{"compound": "the reaction Rh(CH2CHCH2)3* + O* → Rh(CH2CHCH2)2(CH2CHCH)* + OH* on Rh(211) precovered with 7.9 O per nm²", "system": "1.78 nm² cell", "method": "rev-vdW-DF2", "remark": "the barrier may be far too high, as the path may not begin at the reactant's lowest pose; the layer rearranges into a higher form than its reference, and a lower one may exist", "C-H distance in the transition state (breaking bond) [Å]": 1.21, "H-O distance in the transition state (forming bond) [Å]": 1.44, "magnitude of the transition state's imaginary frequency (rigid slab) [cm-1]": 623, "net Bader charge on the adsorbate in the transition state [e]": -0.28, "zero-point correction to the forward barrier [eV]": -0.11}
{"compound": "CH3CH(CH3)OH* → CH3C(CH3)OH* + H* on Ru(0001) with 1.9 chd per nm²", "system": "1.59 nm² cell, chd: 1,3-cyclohexadiene", "method": "rev-vdW-DF2", "C-H distance in the transition state (breaking bond) [Å]": 1.48, "magnitude of the transition state's imaginary frequency (rigid slab) [cm-1]": 847, "net Bader charge on the adsorbate in the transition state [e]": -0.15, "zero-point correction to the forward barrier [eV]": -0.18}